Calculated properties

reduced-density amorphous InGaZnO4 (ρ = 4.75 g cm⁻³), O atom (neighbours Ga at 1.83 Å (which has 4 O), Zn at 1.98 Å (4 O), In at 2.18 Å (3 O); 3.72 Å from the defect) at an O vacancy (charge 0; the missing O was bonded to 3 In; nearest metals In at 1.9 Å, In at 2.0 Å, In at 3.0 Å, Zn at 3.3 Å and In at 3.6 Å)
functional: LAK on r2SCAN geometries
remark: such values missed their lab check; a learned potential made the glass
electric quadrupole coupling constant C_Q of the O-17 nucleus: 5.13 MHz
η_Q: 0.42

amorphous SiO2 with 4.1 OH per nm², (cyclopentadienyl)tris(dimethylamido)hafnium adsorbed on a full inhibitor layer of butanoic acid (bound by nPrCOOH + OH* → C4H7O2* + H2O; 3.4 per nm²), 1.45 nm² cell
functional: transition-state theory on optB88-vdW//r2SCAN+rVV10
remark: not checked against measurements; one patch of a glass that a learned potential made; the slab has a lower form; with estimated vibrations
k_B T² d ln k_des/dT for molecular desorption at 250 °C: 1.08 eV
log10 of the rate constant for non-dissociative desorption in s⁻¹ at 150 °C: 6.2
log10 of the rate constant for non-dissociative desorption in s⁻¹ at 250 °C: 8.7
log10 of the rate constant for non-dissociative desorption in s⁻¹ at 350 °C: 10.3

BN(C(CH3)(NCH3))(CH3)* + H* formation from BHN(C(CH3)(NCH3))(CH3)* on a (0001)-oriented Ru surface
functional: optB88-vdW//rev-vdW-DF2
remark: the same calculation in rev-vdW-DF2 missed its lab check
forward activation barrier from the adsorbed reactant: 0.24 eV

Si(100)-(2×1), with one F on each dimer atom, etch step (*Si)2(*SiF)CF → the surface without it + CF2(g) (CF2 leaving, with its neighbour's F; C in place of the reacting Si atom), 1.18 nm² cell
functional: r2SCAN+rVV10
remark: the saddle covers only part of the step
dipole change Δμ per cell along the outward surface normal (TS minus starting surface): 0.10 e Å
Hirshfeld charge on the reacting C atom at the transition state: 0.02 e
Hirshfeld charge on the reacting F atom at the transition state: -0.14 e